- monoclinic ThCN in C2/m: r2SCAN electrons per atom (filled shells, Th 6d) 1.9, band centre from the valence band top (filled shells, Th 6d) -3.04 eV, electrons per atom (filled shells, Th 5f) 0.6, band centre from the valence band top (filled shells, Th 5f) -1.73 eV, electrons per atom (filled shells, C 2p) 2.8, band centre from the valence band top (filled shells, C 2p) -3.25 eV
- hexagonal Sc₃SbN₂ in P6₃/mmc: r2SCAN electrons per atom (filled shells, N 2p) 4.2, band centre from the Fermi level (filled shells, N 2p) -4.30 eV